First-principles data

compound  system  functional  remark  vacancy-hop activation energy relative to Ti self-diffusion (migration barrier difference minus binding energy) [eV]
Sn atom occupying an Ti site in amorphous TiB₂  site average  RPBE on r2SCAN geometries  not checked against measurements; a learned potential made the glass; other atoms move most in some hops; some hops end in hardly any well; some hops differ from the host atom's; sites were chosen for an easy hop of the host's atom  -1.15